Calculated properties

NbSiAs in P4/nmm was studied in r2SCAN, where its E_f equals -0.65 eV/atom.
Within Meep, on r2SCAN with the gap of VASP's r2SCAN+rVV10, spinel tricobalt tetrasulfide (gap: own, wavelength: 248, period: 100, width: 30, height: 150) is found to have a WGP ER (λ = 248 nm) of 20.4 dB and a TM transmittance of the wire-grid polarizer at 248 nm of 43 %.
Within G₀W₀@r2SCAN, LiBeN in P21/c, monoclinic is found to have a computed E_g,dir − E_g (G0W0, no excitonic effects) of 0.28 eV.
Within HSEsol, Zn2GeS4 in I-4, tetragonal (remark: without LO-TO splitting) is found to have a highest-frequency Γ mode without LO–TO splitting of 409 cm-1.
RuAs2O6 in P42/mnm, tetragonal (double counting: fixed, bands: r2scan, kelvin: 600) was studied in r2SCAN+DMFT at 600 K with a fixed double counting (remark: with mostly assumed scattering), where its paramagnetic DMFT electronic thermal conductivity at 600 K equals 12.1 W/m·K.
the (1 0 -1) Sr2Zn2As3 surface in C2/m, monoclinic was studied in r2SCAN, where its specific surface energy equals 0.61 J/m^2.
CuGeO3 in R-3 was studied in r2SCAN+U, where its Λ_50 (r2SCAN+U phonon BTE, 300 K) equals 39.6 nm and its four-phonon contribution to the total scattering rate of heat-carrying phonons at 300 K (BTE, r2SCAN+U) equals 28.3 %.
Within r2SCAN+rVV10, for the best-conducting or the mean polarisation, Zr2Nb2C3 in R-3m (remark: above a zero of ε1 at 1.32 eV that is too damped to count) is found to have a lowest plasmon excitation energy (polarization-averaged or polarized along the best-conducting direction) of 17.30 eV.
Mg4Se3S in R3m, rhombohedral was studied in HSE06, where its computed bandgap equals 3.69 eV.
Within HSE06, Ca2Al2O5 in Ima2 is found to have a computed E_g (direct) of 5.33 eV.
Y4As3 in R-3m, rhombohedral was studied in isotropic Eliashberg theory in r2SCAN, where its isotropic Eliashberg T_c equals 0.0 K.
Within r2SCAN+rVV10, for the best-conducting or the mean polarisation, Y4InTe3 in Cmmm, orthorhombic (remark: above a zero of ε1 at 0.92 eV that is too damped to count) is found to have a lowest plasmon excitation energy (polarization-averaged or polarized along the best-conducting direction) of 15.15 eV.
CuGa2AsTe2 in I-4m2 was studied in r2SCAN+rVV10, where its magnetic moment equals 0.00 μB per atom.
the (1 0 1) BiGaSe3 surface in P21/m, monoclinic was studied in r2SCAN+rVV10, where its specific surface energy equals 0.17 J/m^2.
Within r2SCAN with independent particles and HSE06's gap, melilite-type Ba2MgGe2O7 (gap: HSE06, wavelength: 589, thickness: 500) is found to have a spread in the absorption edge across light polarizations of 0.23 eV, an α at λ = 589 nm of 0.00 per μm, a maximum theoretical power conversion efficiency (PCE) of a solar absorber layer 500 nm thick of 0.0 %, an IPA optical dielectric constant of 2.91 and an Abbe value of 50.3.
Li6Fe2O7 in P21212, orthorhombic was studied in r2SCAN+U, where its E_f equals -1.79 eV/atom.